DFT results

rhombohedral Al₅P₂As₃ (space group R3m, rhombohedral) was studied in PBEsol, where its mean electron mass equals 0.32 electron masses.

kalsilite (KAlSiO₄) (space group P6₃, hexagonal) was studied in r²SCAN, where its mean electron mass equals 0.50 electron masses.

rhombohedral YSc₂InN₄ (yttrium scandium indium nitride) (space group R3m, rhombohedral) (-0.75% biaxial strain in the (0001) plane) was studied in PBE, where its mean electron mass equals 0.41 electron masses.

Within r²SCAN+D3(BJ), In4TeSe2S (space group P3m1) is found to have a mean electron mass of 0.11 electron masses.

Pb4SSe3 (space group Pmm2) was studied in rev-vdW-DF2 (remark: doubtful), where its mean electron mass equals 0.14 electron masses.

tetragonal Cs₃BrI₂ (space group P4/mmm, tetragonal) (+1.5% biaxial strain in the (001) plane, other dimensions held) was studied in PBEsol, where its mean electron mass equals 0.29 electron masses.

Within r²SCAN+rVV10, triclinic Hf₃ZrO₈ (hafnium zirconium oxide) (space group P-1, triclinic) is found to have a mean electron mass of 1.08 electron masses.

Within PBE+D3(BJ), rhombohedral PbHgTe₂ (lead mercury telluride) (space group R3m, rhombohedral) (+1.2% biaxial strain in the (0001) plane) is found to have a mean electron mass of 0.25 electron masses.